DFT results

r2SCAN+rVV10//rev-vdW-DF2 run on CH₃C(O)CHCCH₂ on the Si-terminated IrSi(011) surface (axes b < a < c) (remark: the same calculation in rev-vdW-DF2 missed its lab check) finished: adsorption energy (negative if bound) = -3.31 eV, formation energy (against CH4(g), H2O(g) and H2(g)) = 4.80 eV
rev-vdW-DF2 run on gaseous Al2(C5H8N3)2(Me)4 (C5H8N3 has SMILES C1CN2CC[N-]C2=N1), from the crystal with space group P-1, 2 formula units per primitive cell, an ordered model of a disordered crystal finished: dipole moment = 5.08 D, mean Al-N bond length = 1.932 Å, mean Al-C bond length = 1.981 Å
PBE0-D3(BJ)//ωB97X-D3(BJ) run on electron-induced heterolytic cleavage of gas-phase Ge(SH) into the Ge cation and the SH anion (remark: not checked against measurements) finished: thermochemical threshold energy at 0 K = 9.02 eV
r2SCAN molecular dynamics run on AlN (P6₃mc), nitrogen recoil atom, 192-atom wurtzite supercell at 0 K, primary knock-on atom bound to 4 Al, impulse approx. 3° from [0001] and 69° from aiming at a bonded neighbour, launch line offset 0.2 Å from the Al atom 3.1 Å ahead finished: greatest kinetic energy of any other atom (after a recoil of 35.7 eV) = 14.1 eV, greatest kinetic energy of any other atom (after a recoil of 42.8 eV) = 19.3 eV, greatest kinetic energy of any other atom (after a recoil of 51.4 eV) = 25.2 eV, greatest kinetic energy of any other atom (after a recoil of 61.6 eV) = 32.6 eV, greatest kinetic energy of any other atom (after a recoil of 67.5 eV) = 36.7 eV, greatest kinetic energy of any other atom (after a recoil of 74 eV) = 41.6 eV
r2SCAN+rVV10 run on 6L MoS₂ (AbA/BcB/CaC/AbA/BcB/CaC), bottom-up stacking notation, uppercase anions (remark: not checked against measurements) finished: share of the valence band maximum on layer 6 from the bottom = 15 %, conduction band minimum relative to the vacuum above (at K) = -4.662 eV, share of the conduction band minimum on layer 1 from the bottom = 100 %, share of the conduction band minimum on layer 2 from the bottom = 0.00 %, share of the conduction band minimum on layer 3 from the bottom = 0.00 %, share of the conduction band minimum on layer 4 from the bottom = 0.00 %
ωB97X-D3(BJ) run on gaseous Mg(O2CH)⁻, singlet, anion of: (formato)magnesium finished: Hirshfeld charge on the Mg atom = -0.39 e, Hirshfeld charge on the formato ligand = -0.61 e
DFT (r2SCAN) run on bixbyite In₂O₃ (Ia3̄), F–vacancy defect pair (F_O–V_O), charge +1, atom: F with 4 In at 2.21 to 2.52 Å and 5 O at 2.72 to 2.84 Å, part of the defect finished: Bader charge of F (ground state) = -0.81 e
r2SCAN+rVV10 run on amorphous HfF₄ (a-HfF₄), reaction Hf* + 4 F* + 2 CO(g) → Hf vacancy + HfF4(CO)2(g) at a top Hf atom (originally bonded to 6 F), 1.39 nm² supercell (remark: not checked against measurements; one site of one small amorphous model) finished: overall reaction energy per atom removed = 2.34 eV
harmonic transition-state theory on r2SCAN+rVV10//rev-vdW-DF2 run on *MoO₂Cl₂ → *MoO₂Cl + *Cl on Mo(110) predosed with chlorine to 5.3 atoms nm⁻², supercell area of 1.12 nm² (remark: the same calculation in rev-vdW-DF2 missed its lab check on clean surfaces' barriers; the layer rearranges into a higher form than its reference, and a lower one may exist; may be too fast, as any rise to the separated fragments isn't counted) finished: log10 of the reaction probability per collision from the gas (300 °C, if the layer doesn't block it) = 0.0
rev-vdW-DF2//r2SCAN+rVV10 run on SiH2Cl2 adsorbed on bare Ge(100), with buckled dimers (p(2×2)), coverage 0.78 per nm², intact (remark: the same calculation in r2SCAN+rVV10 missed its lab check; at best metastable, as a reacted form is lower in r2SCAN+rVV10) finished: adsorption energy (negative if bound) = -0.40 eV
r2SCAN+rVV10 run on amorphous Al₂O₃ with 7.2 OH/nm², tetrakis(dimethylamido)molybdenum adsorbed on a full inhibitor layer of bis(dimethylamino)dimethylsilane (bound by SiMe2(NMe2)2 + H* → SiC4H12N* + C2H7N; 1.8 per nm²), less one molecule per cell,, surface cell area 1.11 nm² (remark: not checked against measurements; includes a rearrangement of the surface; its electronic state is in doubt; one patch of a glass that a learned potential made; the slab has a lower form) finished: molecular adsorption energy (negative if bound) = -1.49 eV
r2SCAN+rVV10 run on tetragonal (P42/nmc) ZrO2 with Sn on 3.12% of the cation sites and uncompensated vacancies on 1.56% of the O sites, stress-free, one quasi-random Zr31SnO63 cell finished: density = 6.099 g/cm³, effective polar phonon frequency = 212 cm-1